[SG4] BaCu4P2 in R-3m, (10-11) surface, 3.4 Å film: DOS within ~0.2 eV of EF = 0.371 states/eV per atom
[DFT-LDA] Sc-Zr-Rh compound Sc5ZrRh4 in P4/mmm, (110) surface plane, 6.8 Å thick layer (remark: doubtful): DOS within ~0.2 eV of EF = 0.822 states/eV per atom
[r2SCAN meta-GGA] Mn-Pd-Cu compound MnPd4Cu4, (110) surface slab, thickness ≈ 11 Å, indices referred to the ordered cell: DOS within ~0.2 eV of EF = 0.371 states/eV per atom, near-EF spin polarization = -12.96 %, largest local magnetic moment (spin contribution) = 4.051 Bohr magnetons
[HSE12s] Ta2W9Mo, (10-10) film, about 8 Å thick ({211} on the underlying cubic axes), with Nb for the outermost W (remark: doubtful): DOS within ~0.2 eV of EF = 0.581 states/eV per atom
[r2SCAN meta-GGA] BaSi2 in C2/m, (010) surface, 10.4 Å film: DOS within ~0.2 eV of EF = 0.224 states/eV per atom
[r²SCAN+rVV10] Mn2Fe3Pt2Ni3 in P4mm, (110) surface, 5.5 Å film (remark: not the ground state; doubtful): DOS within ~0.2 eV of EF = 0.585 states/eV per atom, near-EF spin polarization = -32.68 %
[r²SCAN+rVV10] hafnium chromium nitride Hf2CrN3 in I4/mmm, (001) surface plane, 13.1 Å thick layer: DOS within ~0.2 eV of EF = 0.273 states/eV per atom, near-EF spin polarization = 7.67 %, largest local magnetic moment (spin contribution) = 3.071 Bohr magnetons
[r2SCAN meta-GGA] Ti-Pt-Ga compound TiPt2Ga in P6_3/mmc: DOS within ~0.2 eV of EF = 0.477 states/eV per atom
[HSE06 hybrid DFT] iron aluminum silicide Fe3AlSi2 in P4/mmm: DOS within ~0.2 eV of EF = 0.190 states/eV per atom
[DFT (PBEsol)] YMn2B2 in I4/mmm, (100) surface, 6.9 Å film: DOS within ~0.2 eV of EF = 0.905 states/eV per atom, near-EF spin polarization = -8.17 %, largest local magnetic moment (spin contribution) = 2.668 Bohr magnetons
[HSE06 hybrid DFT] Y-Cu compound YCu4 in I4/mmm, (001) surface plane, 6.7 Å thick layer: DOS within ~0.2 eV of EF = 0.322 states/eV per atom
[r²SCAN+SOC] MgNbPt2 in P4/mmm, (110) surface, 4.0 Å film: DOS within ~0.2 eV of EF = 0.705 states/eV per atom
[DFT (PBEsol)] V-Ir compound VIr5 in Cmmm, (100) surface plane, 5.7 Å thick layer: DOS within ~0.2 eV of EF = 1.254 states/eV per atom
[DFT (PBEsol)] Ca-Ag-Ga compound CaAg2Ga in Pnma, (100) surface plane, 7.7 Å thick layer (remark: doubtful): DOS within ~0.2 eV of EF = 0.463 states/eV per atom
[BEEF-vdW] titanium silicide Ti5Si in Cmmm, (100) surface plane, 5.9 Å thick layer: DOS within ~0.2 eV of EF = 1.261 states/eV per atom
[DFT (PBEsol)] barium iridium nickel arsenide BaIrNiAs2 in I-4m2, (100) surface plane, 10.0 Å thick layer: DOS within ~0.2 eV of EF = 0.625 states/eV per atom
[DFT-LDA] strontium platinum antimonide SrPtSb in P-6m2, (11-20) surface plane, 4.5 Å thick layer (remark: doubtful): DOS within ~0.2 eV of EF = 0.832 states/eV per atom
[DFT (PBEsol)] calcium gold antimonide Ca2Au6Sb in P-3m1, (10-10) surface plane, 5.5 Å thick layer (remark: doubtful): DOS within ~0.2 eV of EF = 0.446 states/eV per atom
[r2SCAN meta-GGA] Sr-Ca-Zn compound SrCa5Zn6 in Cmmm, (100) surface plane, 7.8 Å thick layer: DOS within ~0.2 eV of EF = 0.814 states/eV per atom
[HISS] Sc5Ag4Zn in P4/mmm, (110) surface, 4.8 Å film: DOS within ~0.2 eV of EF = 0.791 states/eV per atom
[r2SCAN meta-GGA] Mg4Pd5Au in P4/mmm, (110) surface, 6.8 Å film: DOS within ~0.2 eV of EF = 0.306 states/eV per atom
[DFT (PBEsol)] Ti-Ru-Rh compound Ti5Ru4Rh in P4/mmm, (101) surface plane, 12.0 Å thick layer: DOS within ~0.2 eV of EF = 0.712 states/eV per atom
[HSE06 hybrid DFT] scandium zirconium nitride ScZr2N3 in P-3m1: DOS within ~0.2 eV of EF = 0.221 states/eV per atom
[r2SCAN meta-GGA] Sr-Rh compound SrRh2 in P6_3/mmc, (10-10) surface plane, 14.0 Å thick layer: DOS within ~0.2 eV of EF = 1.054 states/eV per atom
[HSE06 hybrid DFT] barium copper antimonide BaCu2Sb2 in P4/nmm: DOS within ~0.2 eV of EF = 0.289 states/eV per atom
[DFT-LDA] WMoAl2 in P4mm, (110) surface, 11.4 Å film: DOS within ~0.2 eV of EF = 0.450 states/eV per atom
[r²SCAN+SOC] Mg-La-Ga-Al compound MgLaGa2Al in I-4m2, (100) surface plane, 8.6 Å thick layer: DOS within ~0.2 eV of EF = 0.534 states/eV per atom
[r2SCAN meta-GGA] magnesium palladium arsenide Mg2Pd3As2 in C2/m: DOS within ~0.2 eV of EF = 0.362 states/eV per atom
[HISS] hafnium titanium tantalum nitride Hf3Ti2TaN6 in C2/m, (010) surface plane, 9.3 Å thick layer: DOS within ~0.2 eV of EF = 0.278 states/eV per atom
[DFT (PBEsol)] Au-In compound Au4In in I4/m: DOS within ~0.2 eV of EF = 0.296 states/eV per atom
[rev-vdW-DF2] Pd-Ni-Al compound Pd6NiAl2 in Fmmm: DOS within ~0.2 eV of EF = 0.591 states/eV per atom
[r2SCAN meta-GGA] Ba-Ir-Ga compound BaIrGa2 in P6_3/mmc: DOS within ~0.2 eV of EF = 0.713 states/eV per atom